Simulation summary

[rev-vdW-DF2] HCOOH* → CHOH* + O* on Ru(101̄5) with 1.2 nm⁻² of preadsorbed 1,3-cyclohexadiene, 1.69 nm² cell, chd: 1,3-cyclohexadiene (remark: this method missed its lab check on clean surfaces' barriers; the clean surface was searched harder than the layer; the clean surface's cell may differ in width): change in transition-state energy from the clean surface, with both energies relative to the gas = 0.08 eV